Simulation summary

PBEsol predicts that Al₂GaN₃ (space group #164) (shear strain of +2.4% between the [0001] and [1-100] directions) has a lowest zone-center optical phonon frequency (negative if imaginary) of 158.1 1/cm, an average lattice thermal conductivity at 300 K of 19.24 W m-1 K-1, a κL perpendicular to c at 300 K of 20.87 W m-1 K-1, a lattice thermal conductivity κL along c at 300 K of 15.98 W m-1 K-1 and an isotopically pure lattice thermal conductivity κ_pure at 300 K, averaged over x, y and z of 19.36 W m-1 K-1.
r2SCAN gives Mg2CdZn2O5 (space group I-4m2) a formation enthalpy of -2.01 eV/atom.